crystal	symmetry	system	method	remark	result
amorphous InGaZnO₄	-	Ga atom (bonded to 4 O; 2.75 Å from the defect) at interstitial H (charge -1; as a hydroxyl; nearest metals In at 2.6 Å, Zn at 2.6 Å, Ga at 2.7 Å, Ga at 2.8 Å and In at 3.0 Å)	LAK on r²SCAN geometries	such values missed their lab check; a learned potential made the glass; metals trap two of the electrons, and in HSE06 such forms are almost never as stable as charge +1; includes a lasting rearrangement of the glass	⁷¹Ga quadrupole coupling constant (C_Q) 13.0 MHz
an isolated pair of neutral He and Cl atoms	-	lowest electronic state found, relative to the separate atoms	scalar-relativistic r²SCAN	not checked against measurements	E_int at R = 0.25 Å 579.2 eV; E_int at R = 0.3 Å 411.5 eV; E_int at R = 0.35 Å 298.7 eV; E_int at R = 0.4 Å 218.8 eV; E_int at R = 0.45 Å 161.3 eV; E_int at R = 0.5 Å 119.8 eV
Os (osmium)	#194	unsupported 0.71-nm-thick nanosheet with (10-10) faces, made, 6 atomic layers thick, outermost Os layer on each side 0.79 Å from the subsurface layer before relaxation	RPBE on rescaled r²SCAN geometries	functionals differ widely on its moments	largest atomic moment, m_max 0.00 μ_B
free pair of neutral tantalum and osmium atoms	-	energetically most favorable electronic state identified	scalar-relativistic r²SCAN	-	HOMO energy at 1.6 Å -3.78 eV; HOMO energy at 1.8 Å -4.01 eV; HOMO energy at 2 Å -4.28 eV
[Zn(C₃H₄N₂)₂(H₂O)₄]²⁺ complex in water	-	octahedral, singlet, ligand bound by 2 ring N, protonated at ring N ×2; ligand, in any protonation state: imidazole	ωB97M-V/SMD//B3LYP-D4 with 12 explicit outer waters	-	summed IAO partial charge of the outer waters 0.46 e
reaction dmbd* → CH3C(CH2)C(CH2)CH2* + H* on Ru(10-15)	-	dmbd: 2,3-dimethylbutadiene	harmonic transition-state theory on r²SCAN+rVV10//rev-vdW-DF2	the same calculation in rev-vdW-DF2 missed its lab check on barriers	log10 of the forward rate coefficient in s⁻¹ at 200 °C 8.2; log10 of the forward rate coefficient in s⁻¹ at 300 °C 8.9; log10 of the forward rate coefficient in s⁻¹ at 400 °C 9.5; log₁₀(k_−1/s⁻¹), reverse step, per site with θ = 1 for each reacting adsorbate, T = 300 °C 5.6; log10 of the reactive sticking coefficient at 300 °C 0.0
amorphous ternary oxide containing indium and gallium in a mole ratio of 1 to 1	-	11 O atoms (those within 4 Å of the defect) at an O vacancy (charge +2; the missing O was bonded to 3 In and 1 Ga; nearest metals Ga at 2.0 Å, In at 2.3 Å, In at 2.5 Å, In at 2.7 Å and In at 3.3 Å)	r²SCAN	not checked against measurements; a learned potential made the glass; without the cell's charged background, about 0.2 eV higher per unit of positive charge	initial-state contribution to the mean oxygen 1s binding-energy shift from the same atoms in the absence of the defect 0.21 eV
gaseous Rh(CH2CHCH2)2(SiCl3)	-	-	ωB97X-D3(BJ)	-	net dipole moment 5.08 D